Calculated properties

Formula & Symmetry & Case & Functional & Remark & Result \\
\hline
Ni at the Mo(110)/N-terminated wurtzite AlN(000$\bar{1}$) coincidence interface & - & one solute atom per 0.84 nm², matched at 6:5 surface cells, rotated by 19.5°, AlN strained by 1.4% and -0.6% & PBEsol & the same calculation in r2SCAN missed its lab check; an idealized interface, with no sites tried inside the AlN; includes a transfer of charge that parted faces wouldn't have & Rice-Wang strengthening energy per solute atom (positive = strengthening, negative = embrittling), solute remaining on the AlN surface -0.74 eV \\
cubic GaAs & F$\bar{4}$3m & Ni dopant on the Ga sublattice at the As-core Lomer dislocation (pure edge), Burgers vector 1/2⟨110⟩, line along ⟨110⟩, glide plane (001), core structure: 5/7 ring, one defect per 16.0 Å of line & r2SCAN & the crystal between the cell's cores is strongly sheared & nearest-neighbor distance of Ni at the dislocation core, charge state -1 2.34 Å; Löwdin atomic charge of Ni at the dislocation core (defect charge state -1) 0.78 e; Hirshfeld moment on the Ni atom at the dislocation core (q = -1) 1.22 Bohr magnetons; distance from the dislocation core center to the most stable site, q = -1 2.9 Å; ΔV/V (Voronoi) of its most favorable site in the clean core (q = -1) 7.7 % \\